DFT results

| Crystal | Symmetry | System | Method | Average volume per atom [A^3/atom] |
|---|---|---|---|---|
| Pt2 S2 Se4 Sn1 | Cm, No. 8 | - | r²SCAN+D3(BJ) | 22.2 |
| SnPtS2Se2 | C2/m | -0.8% uniaxial strain along [001] | r²SCAN+D3(BJ) | 23.2 |
| WCuAl | P3112 | - | PBEsol | 14.1 |
| Ca1 Ge1 | Cmcm, No. 63 | under biaxial strain of -3% in the (001) plane | PBEsol | 23.0 |
| Au1 Co1 K2 O4 | Pm, No. 6 | - | PET-OMat-S (machine-learned potential) | 19.7 |
| Ag2 Cd2 K2 S1 Se3 | P1, No. 1 | - | PBEsol | 27.4 |
| Rb3KI4 | Cmmm | -2% biaxial strain in the (001) plane | r²SCAN+D3(BJ)-ATM | 46.8 |
| S1 Se1 Te2 Zn4 | Cm, No. 8 | - | r²SCAN | 24.8 |